Calculated properties

[PBEsol ΔSCF on r2SCAN+rVV10 geometries] dried amorphous SiO2, with strained, exposed Si and 1.4 free OH per nm², surface Si atom (bonded to 4 O, and to O of the adsorbate; 1.5 Å below the adsorbate-free surface's top heavy atom) beside intact adsorbed SiMe3(OEt), coverage 0.69 per nm² (remark: its lab check passed, but had no case like this; one small patch, and a learned potential made the glass; the surface is metastable, as it has a lower form): Si 2p3/2 binding energy (referenced to the vacuum level of the adsorbate-free surface, calibrated to one measured line) = 109.05 eV, XPS chemical shift of Si 2p3/2 from the substrate component = 0.48 eV
[PBEsol ΔSCF on r2SCAN+rVV10 geometries] H-terminated Si(111) (one H per top-layer Si atom), surface Si atom (bonded to H and 3 Si; 0.9 Å below the adsorbate-free surface's top heavy atom) beside reacted Cl2 (split into 2 × Cl (on Si)), coverage 0.87 per nm² (remark: other products may be lower): Si 2p3/2 binding energy (referenced to the vacuum level of the adsorbate-free surface, calibrated to one measured line) = 104.16 eV, XPS chemical shift of Si 2p3/2 from the substrate component = 0.04 eV